At the r²SCAN on r²SCAN+rVV10 geometries level, an F atom (bonded to Xe, and to Zr of the surface) of intact adsorbed XeF2 on hydroxylated monoclinic ZrO2(-111) surface (4.5 bridging OH/nm²) (adsorbate coverage of 0.75 per nm²) (remark: at best metastable, as a reacted form is lower; less sure, as electrons probably drifted into a level that the hole pulls down) shows a Bader charge of F with the core hole (hole charge included) of -0.02 e and a Bader electron gain ΔN of the adsorbate in response to core ionization (overestimates the transferred charge) of 0.36. According to r²SCAN, orthorhombic (oIII, Pca2_1) ZrO2 with 3.12% of its oxygen sites left vacant without charge compensation (biaxially strained (0%) (001) film, Zr32O62 cell, single-domain reversal with O anions crossing the cation planes, through the Pbcm structure) (remark: the same calculation in r2SCAN+rVV10 missed its lab check; real films switch at far lower fields) has an ideal coercive field from the steepest point of the switching energy profile, forward of 13.6 MV/cm and an intrinsic coercive field from max. dE/dP along the path, backward switching of 13.5 MV/cm. According to harmonic transition-state theory on optB88-vdW//rev-vdW-DF2, CH3CH2OH(ads) → CH3CHOH(ads) + H(ads) on acetylacetonate-covered Rh(111) (1.9 ligands/nm²) (1.57 nm² cell, acac: acetylacetonate) (remark: the same calculation in rev-vdW-DF2 missed its lab check on clean surfaces' barriers) has a log10 of the forward rate constant in s⁻¹ at 200 °C of 3.9, a log10 of the forward rate constant in s⁻¹ at 300 °C of 5.5, a log10 of the forward rate constant in s⁻¹ at 400 °C of 6.5 and a common logarithm of the rate constant of the back reaction in s⁻¹ per site, at 300 °C and unit coverages of 7.8. At the ωB97X-D3(BJ) level, the gas-phase Ti(CH3)Cl3···AlI3 adduct formed prior to ligand exchange to TiCl3I and Al(CH3)I2 (spin multiplicity 1) shows a Ti–C separation for the bond that undergoes scission in the reaction of 2.01 angstrom, a Ti-C Mayer bond order (bond broken by the reaction) of 1.24, an Al–I separation for the bond that undergoes scission in the reaction of 2.58 angstrom, an Al-I Mayer bond order (bond broken by the reaction) of 0.72, a titanium–iodine distance for the bond that the reaction forms of 2.75 angstrom and a MBO of the Ti–I bond that forms in the reaction of 0.72.